Compound & System & Method & Remark & Number of contacts per unit area between film O and electrode Co atoms [per nm²] & Shortest contact distance between film O and electrode Co atoms [Å] & Mean separation of film O and electrode Co atoms in contact across the interface [Å] & Number of contacts per unit area between film Pb and electrode Co atoms [per nm²] & Shortest contact distance between film Pb and electrode Co atoms [Å] & Mean separation of film Pb and electrode Co atoms in contact across the interface [Å] \\
\hline
shorted MIM structure with cobalt-terminated CoAl(001) plates and a (001)-oriented P4mm PbZr0.5Ti0.5O3 insulator & 17 cation planes thick, ending in PbO, ordered alloy, CsCl-type CoAl strained to fit the film, abrupt single-domain model, at the interface that the polarization points toward & r²SCAN+rVV10 & not checked against measurements & 6.3 & 1.99 & 2.07 & 6.3 & 2.36 & 2.36 \\